Simulation summary

With r²SCAN, we obtain for a (1 0 0) slab of Rh₂P (dirhodium phosphide) (Fm3̄m, cubic) (outermost layer 2 Rh, subsurface P) a workfunction of 4.66 eV. With r²SCAN, we obtain for the Al₄CuPdY₂ (1 0 2) surface (Amm2, orthorhombic) (outermost layer Y, subsurface Al and CuAl) a workfunction of 3.50 eV. Calculations on the Mo₂S₂Sb (0 0 1) surface (P2₁/m, monoclinic) (outermost layer Mo, subsurface S) with r²SCAN yield a workfunction of 3.60 eV. With r²SCAN, we obtain for the B₂PuRu₃ (112̄0) surface (P6/mmm, hexagonal) (outermost layer a half layer of Ru, subsurface PuRuB₂) a workfunction of 3.95 eV.